α-cristobalite SiO2(101) with 4.9 Cl per nm², etch step (*O)3SiCl + HF(g) → (*O)3SiF + HCl(g) (HF replacing Cl), 1.63 nm² cell by HSE06-D3(BJ)//r²SCAN+rVV10 with a ωB97M-V cluster correction (remark: not checked against measurements) → ΔE_ads prior to reaction (< 0 when bound) -0.18 eV, ΣE(isolated products) − ΣE(isolated reactants) -0.48 eV, reaction energy before product desorption (relative to isolated reactants) -0.69 eV, desorption energy E_des of the volatile product 0.21 eV